Simulation summary

A15 V3Pt (Pm-3n), W substituting for Pt, 1 in 8 by vdW-DF2 => substitution energy E_sub 0.84 eV
orthorhombic Cs2Ni3Te4 (110) surface (Fmmm), 11.4 Å film by PBEsol => work function Φ 3.20 eV